Simulation summary

Calculations on TaBi₂PO₈ (space group Cm, #8) with PBE yield a mass density of 8.323 g/cc, a mean nearest-neighbor separation of 1.885 Å, a lattice parameter along the a axis of 14.37 Å, a length of lattice vector b of 3.895 Å, a cell length c of 5.429 Å and a lattice parameter β (conventional cell) of 95.44 deg.
With PBEsol, we obtain for MgHf2Ti (space group Pmm2) a mass density of 8.853 g/cc, a mean nearest-neighbor separation of 2.982 Å, a lattice parameter along the a axis of 3.009 Å, a length of lattice vector b of 14.86 Å, a cell length c of 5.400 Å and a mean distance d_avg of the 12 nearest atoms from the Ti site of 3.049 Å.